Ca5Pd6P6 in Pmma
functional: DFT-r2SCAN
average Bader volume per Ca atom: 13.2 Å^3
average Bader volume per Pd atom: 21.0 Å^3
average Bader volume per P atom: 21.3 Å^3

PTeO5 in Pnma
functional: DFT-r2SCAN
electronic DOS at the Fermi energy: 0.090 per eV per atom

Zr10Ga3Sb3 in P-62m
functional: DFT-r2SCAN
optical absorption per unit volume of a small spherical particle in water between 400 and 700 nm: 16 μm²/μm³
optical absorption per unit volume of a small spherical particle in water between 700 and 1350 nm: 4.7 μm²/μm³

BiPS4 in Ibca
functional: DFT-HSE06
computed E_g^dir: 2.29 eV
computed band gap including spin-orbit coupling: 1.87 eV
computed minimum vertical band gap in the presence of SOC: 1.87 eV

Sr2ZnHfS5 in Cmc2_1
functional: DFT-r2SCAN
r2SCAN gap without SOC: 1.38 eV

PdTeIBr in P-1
functional: r²SCAN+rVV10
minimum palladium–tellurium bond distance d_min: 2.60 Å
minimum tellurium–bromine bond distance d_min: 2.66 Å
minimum palladium–iodine bond distance d_min: 2.73 Å

FeZn15 in P-6m2
functional: DFT-r2SCAN
average Bader volume per Fe atom: 13.3 Å^3
average Bader volume per Zn atom: 13.9 Å^3

Sr2TeSe in P4/mmm
functional: r²SCAN+rVV10
n(Te 5s) per atom summed over filled states: 1.8
occupied Te 5s band center relative to the valence band maximum: -9.77 eV
n(Te 5p) per atom summed over filled states: 5.5
occupied Te 5p band center relative to the valence band maximum: -1.35 eV
n(Se 4p) per atom summed over filled states: 5.5
occupied Se 4p band center relative to the valence band maximum: -1.17 eV